Computed values

LAK on r2SCAN geometries predicts that an O atom (bonded to 2 In, 1 Ga and 1 Zn; 3.56 Å from the defect) at an O vacancy (charge +2; the missing O was bonded to 3 In and 1 Ga; nearest metals In at 1.7 Å, Ga at 2.5 Å, In at 2.5 Å, In at 2.6 Å and Zn at 3.0 Å) in underdense amorphous InGaZnO₄ of density 5.53 g/cm³ (remark: such values missed their lab check; a learned potential made the glass; includes a lasting rearrangement of the glass) has a C_Q(¹⁷O) of 1.80 MHz.

rev-vdW-DF2 gives an ordered monolayer of the alkene C14H28 (Ge-H* + R-CH=CH2 → Ge-CH2CH2R*, R = dodecyl) on H/Ge(100)-(2×1) (1 H on each dimer atom) (grafting density 3.13 molecules/nm², 1 per simulation cell) a number of gauche defects in the tails of 0 per cell, an avg. no. of bonds to substrate of 1 per molecule and a C(molecule)–Ge(surface) bond length of 2.01 Å.

GGA-PBEsol predicts that Zn migration by the interstitial mechanism in BN (space group F-43m) (path: the lowest for long-range travel, charge +2) (remark: a rival form or path lies close; not checked against measurements) has a migration volume (positive if pressure raises the barrier) of 1.6 Å³, a rate of change of the diffusion barrier with equibiaxial tensile strain in the (001) plane, lowest value over orientations of -85 meV/%, a strain derivative of the migration barrier for biaxial strain in the (001) plane (tensile positive), maximum over orientations of -45 meV/%, a lowest (signed) strain coefficient of the migration energy among orientations, under uniaxial tension along [110] of -165 meV/% and a (∂Em/∂ε)_max over orientations, uniaxial stress along [110], tension positive of 79 meV/%.

rev-vdW-DF2 gives CH₃CHCHCCH* on Mo(321) (remark: this method missed its lab check on binding energies) a ΔG_ads (harmonic approximation, 200 °C, 10 Pa) of -3.16 eV, a ΔG_ads (harmonic approximation, 300 °C, 10 Pa) of -2.84 eV and a ΔG_ads (harmonic approximation, 400 °C, 10 Pa) of -2.53 eV.

transition-state theory on ωB97M-V//r2SCAN+rVV10 predicts that the reaction BuPO3H2* → BuPO3H2 at a full inhibitor layer of butylphosphonic acid (bound by BuPO3H2 + OH* → PC4H10O3* + H2O; 3.4 per nm²) on amorphous TiO₂ surface bearing 4.1 OH groups per nm² (1.46 nm² surface unit cell) (remark: r2SCAN+rVV10 missed its lab check on layers' densities and losses; one patch of a glass that a learned potential made; with estimated vibrations) has an Ea,des of the gaseous product at 250 °C (Arrhenius) of 1.43 eV and a log10 k_des (k_des in s⁻¹) for the gaseous product at 250 °C of 5.9.

optB88-vdW//rev-vdW-DF2 predicts that Al(C2H5)3 adsorbed on Al-terminated θ-CuAl2(001) precovered with 15.7 Al per nm² (1.46 nm² surface supercell) (remark: the same calculation in rev-vdW-DF2 missed its lab check on clean surfaces) has an adsorption energy ΔE_ads (exothermic negative) of -1.25 eV and an adsorption energy relative to that on the clean surface (positive = destabilized) of 0.05 eV.

ωB97M-V//ωB97X-D3(BJ) gives the product complex of the gas-phase silylation Ni(CH2CHCH2)Cp + SiH4 → Ni(CH2CHCH2)(SiH3) + CpH (singlet spin state) (remark: not checked against measurements) an enthalpy relative to the separated reactants at 298 K of 20.7 kJ/mol.

GGA-PBEsol gives Mg_3/TiN(111)-Ti (clean surface, Ti-terminated) (energetically best mounded or standing shape) (remark: the slab's magnetism may be an artefact; the heaped form may be barely stable, or a saddle) a minimum Mg–Mg distance within the cluster of 3.05 Å, a shortest distance to a surface Ti atom of 2.90 Å, a cluster net spin magnetic moment from Hirshfeld analysis of 0.2 μB and a metal–support adhesion energy of the whole cluster, with the free cluster held in its adsorbed shape (positive if bound) of 4.29 eV.